Compound	Symmetry	Case	Method	Result
MoWTaP3	P-6m2	molybdenum-site vanadium, 1/6 substitution	r²SCAN	density of states within about 0.4 eV of the Fermi level 0.413 states/eV per atom
Ge3Si7C2	Cm	neutral germanium-site vacancy (next to 4 Si), 36-atom supercell	PBEsol	density of states within about 0.4 eV of the Fermi level 0.145 states/eV per atom
Mn2NbHf	P4/mmm	niobium-site tungsten, 1/8 substitution	r²SCAN	density of states within about 0.4 eV of the Fermi level 0.669 states/eV per atom; spin polarisation near the Fermi level -44.89 %; net spin moment of the cell 3.569 μB; largest spin moment on one atom 0.511 μB
ZnZr8N4	P-1	-	HSE06	density of states within about 0.4 eV of the Fermi level 0.420 states/eV per atom